DFT results

AlIn2N3 in P-3m1, No. 164, fixed AlSc2N3 cell | LDA (remark: without LO-TO splitting) | highest-frequency Γ mode without LO–TO splitting 694 1/cm
LiMnAs in P4/nmm, No. 129 | PBEsol | magnetic moment 0.5 μB/atom
indium monoselenide, ultrathin sheet | HSE06@PBE | CBM depth below vacuum 4.0 eV
Ruddlesden–Popper Sr3Co2O5Cl2, +1.5% axial strain in the [110] direction | PBE+D3(BJ) (remark: doubtful) | magnetic moment 0.3 μB/atom